| Compound | System | Functional | Remark | Ea from the adsorbed state [eV] |
|---|---|---|---|---|
| TiN (100), bare | reaction [C4H7O2]* + Ru(tmm)(CO)3 → [C4H7O2]Ru(tmm)(CO)2* + CO (Ru(tmm)(CO)3 = tricarbonyl(trimethylenemethane)ruthenium) at a full inhibitor layer of butanoic acid (bound by nPrCOOH → C4H7O2* + ½ H2; 5.6 per nm²), less one molecule per cell,, 1.78 nm² of surface per supercell | rev-vdW-DF2//r2SCAN+rVV10 | not checked against measurements; from a constrained structure, not a true saddle; its electronic state is in doubt | 4.78 |